{"compound": "Pt7Ag", "space_group": "Fm-3m", "method": "DFT-LDA", "DOS near EF (about ±0.2 eV) [states/eV per atom]": 1.364}
{"compound": "CoFe7", "space_group": "I4/mmm, no. 139", "method": "EAM (force field)", "elastic stiffness constant C44 [GPa]": 120.3, "Hill-averaged Poisson ratio": 0.306, "isotropic aggregate VP [km s⁻¹]": 5.900, "polycrystalline transverse sound velocity [km s⁻¹]": 3.122, "Debye temperature ΘD from the average sound velocity [K]": 458.3}